When SrCs2I4 [C2/m, no. 12] is calculated with r²SCAN+rVV10 shifted to the HSE06 gap, the refractive index at 589 nm (at 11° from a) is 1.86, the refractive index at 589 nm (along b) is 1.87 and the refractive index at 589 nm (at 36° from c) is 1.88.
When Cu2CaSrO4 [I4/mmm, no. 139] is calculated with r²SCAN shifted to the HSE06 gap, the refractive index at 589 nm (across c) is 3.12 and the refractive index at 589 nm (along c) is 1.98.